DFT results

When a free-standing (111) film of 3 cation layers cut from polar orthorhombic (Pca21) HfO2 (polar axis c, bare) is calculated with HSE06 on r2SCAN+rVV10 geometries (remark: not checked against measurements; the k-mesh can miss a band edge), the electron affinity (EA) based on the bulk conduction band edge, on the face with positive polarisation charge is 1.37 eV and the EA (bulk band edge, negative polar face) is 2.63 eV. We ran r2SCAN+rVV10 on a free-standing (110) film of 6 cation layers cut from tetragonal (P42/nmc) ZrO2 (indexed on a 3.6 × 3.6 × 5.2 Å cell, with 2 HF taken up on each face per 26 Å² cell) (remark: not checked against measurements; sensitive to the arrangement of H; the k-mesh can miss a band edge) and found that its bulk-referenced electron affinity (average of the two surfaces) is 3.00 eV.